Calculated properties

compound  space group  system  method  remark  result
α-quartz SiO2  P3221  Ge(Si) center, charge -1, spin 1/2, about C1 symmetry, nucleus: O with 2 Si at 1.60 to 1.63 Å, 3.29 Å from the atom with the most spin  hybrid DFT (HSE06)  a lower, rearranged state exists  isotropic part of the ¹⁷O hyperfine tensor -14.3 MHz; ¹⁷O axial hyperfine parameter b with A∥ = a + 2b -1.14 MHz; ¹⁷O nuclear quadrupole coupling e²Qq/h -5.67 MHz; asymmetry parameter of the electric-field-gradient (EFG) tensor 0.15; integrated spin magnetization in the atom's Voronoi volume 0.024 electrons; s-projected spin magnetization within the atom's PAW sphere 0.002 electrons
monoclinic HfO2  -  V(O)-V(Hf) associate, charge -3, spin 1/2, on the O site with 3 Hf at a mean 2.08 Å, about C1 symmetry, nucleus: O with 4 Hf at 2.10 to 2.27 Å, 2.1 Å from the atom with the most spin  DD-PBE0 on HSE06 geometries  -  isotropic part of the ¹⁷O hyperfine tensor -6.62 MHz; ¹⁷O axial hyperfine parameter b with A∥ = a + 2b -1.77 MHz; integrated spin magnetization in the atom's Voronoi volume 0.013 electrons
α-Al2O3  R-3c  interstitial O next to interstitial O, charge -1, spin 1/2, about C1 symmetry, nucleus: O with 4 Al at 1.81 to 2.03 Å, 4.05 Å from the atom with the most spin  PBEsol on HSE06 geometries  this charge is never the stable one  isotropic part of the ¹⁷O hyperfine tensor -24.2 MHz; ¹⁷O axial hyperfine parameter b with A∥ = a + 2b -7.68 MHz; ¹⁷O nuclear quadrupole coupling e²Qq/h 1.70 MHz; integrated spin magnetization in the atom's Voronoi volume 0.044 electrons